DFT results

crystal, space group, system, method, remark, result
praseodymium bismuth oxide Pr2BiO2, No. 139, "(100) surface plane, 5.9 Å thick film", PBEsol, doubtful, mean density of states in a window of roughly ±0.2 eV centred on E_F 2.507 states/eV per atom
Au6Ag2In intermetallic, No. 12, "(100) surface plane, 8.7 Å thick film", LDA, -, mean density of states in a window of roughly ±0.2 eV centred on E_F 0.289 states/eV per atom
titanium platinum silicide TiPtSi2, No. 31, -, HSE06, -, mean density of states in a window of roughly ±0.2 eV centred on E_F 0.284 states/eV per atom
TaSn intermetallic, No. 198, -, PBEsol, -, mean density of states in a window of roughly ±0.2 eV centred on E_F 0.370 states/eV per atom
V2W5 intermetallic, No. 12, "(001) surface plane, 20.6 Å thick film", r²SCAN+SOC, -, mean density of states in a window of roughly ±0.2 eV centred on E_F 0.570 states/eV per atom
Ni3InAl2, -, "(110) film, about 8 Å thick (on the ordered crystal's own axes), with Mg for the outermost Al", HSE06, -, mean density of states in a window of roughly ±0.2 eV centred on E_F 0.327 states/eV per atom
(001) delta-chromium surface, -, 6.2 Å thick film, LDA, -, mean density of states in a window of roughly ±0.2 eV centred on E_F 1.227 states/eV per atom
Ni2AuZn, I-4m2, "(100) surface, 7.5 Å film", PBEsol, -, mean density of states in a window of roughly ±0.2 eV centred on E_F 1.254 states/eV per atom
AgSn4 intermetallic, No. 125, "(101) surface plane, 6.6 Å thick film", PBEsol, doubtful, mean density of states in a window of roughly ±0.2 eV centred on E_F 0.384 states/eV per atom
Au3In2Sn intermetallic, No. 11, "(010) surface plane, 7.7 Å thick film", r²SCAN, doubtful, mean density of states in a window of roughly ±0.2 eV centred on E_F 0.390 states/eV per atom
hafnium titanium carbide HfTi2C2, No. 166, -, PBEsol, -, mean density of states in a window of roughly ±0.2 eV centred on E_F 0.536 states/eV per atom; G_H 68.73 GPa; VRH Young's modulus 180.2 GPa; C11 396.8 GPa; C12 78.48 GPa; C13 56.21 GPa
Zn2InAl2 intermetallic, -, "(100) slab, thickness t ≈ 10 Å (ordered-cell indices), Tl substitution at the outermost In sites", r²SCAN, -, mean density of states in a window of roughly ±0.2 eV centred on E_F 0.378 states/eV per atom
Ge1 Mn1 Se4, No. 10, "freestanding sheet, layer number N = 1", rVV10, -, mean density of states in a window of roughly ±0.2 eV centred on E_F 0.272 states/eV per atom; spin polarization near E_F -22.21 %; maximum spin magnetic moment on a single atom 2.766 μB
Pt2Cu, -, "(0001) film, about 13 Å thick, with Pd for the outermost Pt", HSE12, doubtful, mean density of states in a window of roughly ±0.2 eV centred on E_F 0.527 states/eV per atom
Mg4CuZn, I422, "(100) surface, 6.5 Å film", r²SCAN, doubtful, mean density of states in a window of roughly ±0.2 eV centred on E_F 0.401 states/eV per atom
Sc4RhInGa2, R-3m, "(11-20) surface, 11.8 Å film", optPBE-vdW, -, mean density of states in a window of roughly ±0.2 eV centred on E_F 0.667 states/eV per atom
CoNi, C2/m, "(001) surface, 15.1 Å film", mBEEF, -, mean density of states in a window of roughly ±0.2 eV centred on E_F 0.870 states/eV per atom; spin polarization near E_F -67.31 %; maximum spin magnetic moment on a single atom 1.901 μB
(100) ordered TiTa0.5Nb1.5 surface, No. 2, 10.4 Å thick film, HSE06, -, mean density of states in a window of roughly ±0.2 eV centred on E_F 0.914 states/eV per atom
RhCo2Ni intermetallic, No. 139, -, r²SCAN, -, mean density of states in a window of roughly ±0.2 eV centred on E_F 0.790 states/eV per atom; average band velocity magnitude at E_F 3.504 10⁵ m/s; spin polarization near E_F -62.23 %; maximum spin magnetic moment on a single atom 2.097 μB
Ni5Al intermetallic, -, "(010) slab, approximately 11 Å thick, {110} in cubic notation, with cobalt replacing the outermost nickel", HSE06, -, mean density of states in a window of roughly ±0.2 eV centred on E_F 0.284 states/eV per atom; spin polarization near E_F -28.26 %; maximum spin magnetic moment on a single atom 2.004 μB
platinum boride Pt4B, No. 166, "(0001) surface plane, 21.0 Å thick film", r²SCAN, -, mean density of states in a window of roughly ±0.2 eV centred on E_F 0.660 states/eV per atom
V2MoMn intermetallic, No. 216, "(110) surface plane, 10.4 Å thick film", HSE06, -, mean density of states in a window of roughly ±0.2 eV centred on E_F 0.613 states/eV per atom
HfZrMoZn, P4mm, -, PBEsol, -, mean density of states in a window of roughly ±0.2 eV centred on E_F 0.861 states/eV per atom; average band velocity magnitude at E_F 3.773 10⁵ m/s; G_H 44.98 GPa; VRH Young's modulus 121.2 GPa; C11 210.9 GPa; C12 118.5 GPa
TiNb2Ru3 intermetallic, No. 164, "(10-10) surface plane, 3.8 Å thick film", r²SCAN, doubtful, mean density of states in a window of roughly ±0.2 eV centred on E_F 0.838 states/eV per atom